{"formula": "Cu₂MnSb", "sg": "P4/mmm, No. 123", "xc": "r2SCAN meta-GGA", "d ln μ/d ln V of the magnetic moment μ": 0.60, "bulk modulus B [GPa]": 98.4}
{"formula": "Ba2HfIrO6", "sg": "Fm-3m", "xc": "r2SCAN meta-GGA", "d ln μ/d ln V of the magnetic moment μ": 0.12, "bulk modulus B [GPa]": 182}
{"formula": "TiFeCo2Ir2Al2", "sg": "P-4m2", "xc": "r2SCAN meta-GGA", "d ln μ/d ln V of the magnetic moment μ": 0.63, "bulk modulus B [GPa]": 211}
{"formula": "Sc₁₂Co₆Zn", "sg": "Im3̄, No. 204", "xc": "r2SCAN meta-GGA", "d ln μ/d ln V of the magnetic moment μ": 4.01, "bulk modulus B [GPa]": 71.6}